DFT results

- In2Pd in I4/mmm, no. 139, (010)-oriented surface, 5.5 Å film: optB88-vdW surface formation energy 0.75 J/m²
- WMo2Si6 in C222, (001) surface, 19.7 Å film: DFT-PBE (remark: doubtful: it includes the strain energy of another functional's geometry) surface formation energy 1.95 J/m²
- SiTi in Cmmm, no. 65, (010)-oriented surface, 4.1 Å film: DFT-PBE (remark: doubtful: it includes the strain energy of another functional's geometry) surface formation energy 1.03 J/m²
- Pd3Ti2 in Cmcm, no. 63, (001)-oriented surface, 6.9 Å film: MACE-MPA-0 (machine-learned potential) surface formation energy 1.44 J/m²
- Ba2NbS6Ti in P-3m1, no. 164, (10-10)-oriented surface, 11.7 Å film: WC (remark: doubtful: it includes the strain energy of another functional's geometry) surface formation energy 0.34 J/m²
- Li2O2Pd in Immm, no. 71, (010)-oriented surface, 7.6 Å film: MACE-MPA-0+D3(BJ) (machine-learned potential) surface formation energy 1.17 J/m²
- Cu, (110)-oriented surface, 5.0 Å film: MACE-MPA-0 (machine-learned potential) surface formation energy 1.52 J/m² [experiment: Cu (Fm-3m): mean surface energy 1.725 J/m² (crystal-vapour)]
- CuO in P4_2/mmc, no. 131, (101)-oriented surface, 5.0 Å film: DFT-PBEsol surface formation energy 0.65 J/m²
- CoPt in P2/m, (001) surface, 12.9 Å film: MEAM (force field) surface formation energy 1.97 J/m²
- antifluorite BBe2, (111)-oriented surface, 7.9 Å film: DFT-PBEsol surface formation energy 1.93 J/m²
- FeMnNi in I4mm, no. 107, (110)-oriented surface, 6.9 Å film: r²SCAN+rVV10 (remark: doubtful: it includes the strain energy of another functional's geometry) surface formation energy 1.97 J/m²
- N6Ti5V in C2/m, no. 12, (100)-oriented surface, 12.6 Å film: DFT (LDA) surface formation energy 1.57 J/m²